Computed values

Q: What does LDA give for the PtLi (11$\bar{2}$0) surface (space group P$\bar{6}$m2, hexagonal) (8.3 Å film) (remark: doubtful)?
A: The mean density of states in a window of roughly ±0.2 eV centred on E$_{F}$ is 0.516 states/eV per atom.